DFT results

[DFT (PBEsol)] Cs2AsP2 (space group C2/m, #12): atomic volume = 36 Å^3/atom
[DFT (r2SCAN)] CoIrTiSi (space group F-43m, #216) (remark: not the ground state): atomic volume = 13 Å^3/atom
[DFT (r2SCAN)] GaAlSrS4 (space group I222, #23): atomic volume = 24 Å^3/atom
[DFT (PBEsol)] Al6SbPAs4 (space group Cm, #8): atomic volume = 23 Å^3/atom
[PET-OMAD-S (machine-learned potential)] AlAuCa (space group P-62m, #189): atomic volume = 21 Å^3/atom
[MACE-MPA-0 (machine-learned potential)] Al2Ru3Mo (space group Cmmm, #65): atomic volume = 14 Å^3/atom
[DFT (r2SCAN)] Zn4CrHf7N4 (space group Cm, #8): atomic volume = 15 Å^3/atom
[rigid-ion Morse (force field)] Fe2GeO5 (space group Cmcm, #63): atomic volume = 11 Å^3/atom
[PBEsol+D3(BJ)] MgHgCdO3 (space group Cc, #9): atomic volume = 15 Å^3/atom
[MACE-MPA-0 (machine-learned potential)] Y3NdS6 (space group P21/m, #11): atomic volume = 24 Å^3/atom
[HISS] In2Al2Mo2Sc (space group Imm2, #44): atomic volume = 18 Å^3/atom
[AM05] Cd3MgO4 (space group Pmmm, #47): atomic volume = 12 Å^3/atom
[DFT (PBEsol)] ZrCuSi2 (space group P4/nmm): atomic volume = 15 Å^3/atom
[hybrid DFT (HSE06)] Y3CuZn2 (space group P4/mmm): atomic volume = 23 Å^3/atom
[DFT (PBEsol)] Ir12Co2Ru (space group I4/m): atomic volume = 14 Å^3/atom
[PET-OMat-S (machine-learned potential)] GaCo6Nb4Ge (space group P-6m2, #187): atomic volume = 13 Å^3/atom